Crystal; Case; Theory; Remark; Vibrational frequency in the harmonic approximation [cm-1]
low-cristobalite SiO2(101) (single-silanol coverage: 4.9 nm⁻²); "band of the C-C stretch of CH2 bonded to two C (mixed with the skeletal bend at CH2 bonded to two C; C-C stretch of CH2 bonded to C and N; one mode per cell) at the reacting site after the step O-H* + SiMe3(NC4H8) → O-SiMe2(NC4H8)* + CH4, in-plane cell area of 1.6 nm²"; PBEsol; "such values missed their lab check in r2SCAN+rVV10; the product may have lower forms"; 899